Calculations on Cd2SiTe4 (space group I-4, tetragonal) with r²SCAN+rVV10 yield a formation energy of -0.33 eV per atom.
With r²SCAN+U, we obtain for AuMn2LaTe2O12 (space group C2/c, monoclinic) a bulk modulus of 116 GPa.
Calculations on Ir3La (space group P63/mmc, hexagonal) with r²SCAN+rVV10 yield a formation energy of -0.56 eV per atom.
Calculations on the (110) facet of Pd4Mg3Sb (space group Im-3m, cubic) (sites: 2) with RPA, on RPBE's structures yield an adsorption energy of H in the RPA of -0.26 eV, an adsorption energy of CO in the RPA of -0.74 eV and an adsorption energy of H less that of CO in the RPA of 0.47 eV.
With r2SCAN meta-GGA, we obtain for the (100) facet of TaCu3Se2S2 (space group F-43m, cubic) a surface energy of 0.46 J/m².
With HSE06 hybrid DFT, we obtain for TaCu2RbTe2Se2 (space group Ama2, orthorhombic) a calculated least direct gap of 2.07 eV and a calculated band gap with spin-orbit coupling of 1.96 eV.
Calculations on CdAgLiGeS4 (space group I-4, tetragonal) with r2SCAN meta-GGA yield a shear modulus of 18 GPa and a Young's modulus of 47 GPa.
Calculations on a neutral V vacancy in KIn3Cr2V2Cl12 (space group C2) with r2SCAN meta-GGA yield a change of the net moment by a vacancy of 4.08 μB.
With r2SCAN meta-GGA, we obtain for Co12Zn4N3 (space group Im-3m) a bulk modulus of 207 GPa.
With r2SCAN meta-GGA, we obtain for V4TiGe3 (space group I4/mcm, tetragonal) a bulk modulus of 125 GPa.
With r2SCAN meta-GGA, we obtain for the (10-10) facet of V3Sr5O13 (space group P-6, hexagonal) a surface energy of 0.73 J/m².
With r2SCAN meta-GGA, we obtain for Rh3Sn (space group Pm-3m) a density of 11.75 g/cm³, an energy above competing phases of 44 meV/atom, a cohesive energy of 5.14 eV/atom and a states at Fermi level of 0.89 per eV per atom.
With the study of adsorption in HSE06 (starting from r²SCAN's structures), we obtain for the (001) facet of Pt12Si5P (space group P4/mmm, tetragonal) an adsorption energy of H by HSE06 of -0.44 eV, an adsorption energy of S by HSE06 of -0.08 eV and an adsorption energy of H less that of S by HSE06 of -0.36 eV.
Calculations on a neutral O vacancy (VO) in Be2LiBO4 (space group I-42m, tetragonal) (O-rich) with r2SCAN meta-GGA yield a formation energy of 7.55 eV.
With PBEsol against the same mixture relaxed again, we obtain for Zr9N11 (space group P2/m) (compare: mixture) an energy in PBEsol above the mixture of its competing phases of 94 meV per atom.
With r2SCAN meta-GGA, we obtain for CaBAsO5 (space group P21/c, monoclinic) a formation energy of -2.33 eV per atom.
With optB86b-vdW, we obtain for CsLiO (space group P4/nmm) a formation energy of -1.56 eV per atom.
Calculations on Co5Pt6Si (space group P4/mmm) with r2SCAN meta-GGA (remark: the magnetic order is undecided) yield a largest atomic moment of 2.22 μB, a magnetisation of 0.86 T, a size of the spin polarisation at Fermi level of 50 % and a lead of parallel spins over the best other order of 2.6 meV per magnetic atom.
With r2SCAN meta-GGA, we obtain for Hf2N2Po (space group P42/nmc, tetragonal) a volume of 19.8 Å³ per atom.
Calculations on TiCu2Cs2GeO6 (space group P21/m, monoclinic) with r2SCAN meta-GGA yield a density of 4.63 g/cm³, an energy above competing phases of 72 meV/atom and a cohesive energy of 4.76 eV/atom.
Calculations on ZnLi10GeSi4Te4Se12 (space group C2, monoclinic) with HSE06 hybrid DFT yield a calculated band gap of 2.44 eV.
Calculations on the (100) facet of BiOF (space group Pbcm, orthorhombic) with r²SCAN+D4 yield an ionization potential of 7.01 eV.
With r²SCAN+rVV10, we obtain for Hg2CdS3 (space group Cc) a shear modulus of 14 GPa and a Young's modulus of 39 GPa.
With r2SCAN meta-GGA, we obtain for Pt3MgNa2 (space group P63/mmc, hexagonal) a volume of 18.0 Å³ per atom.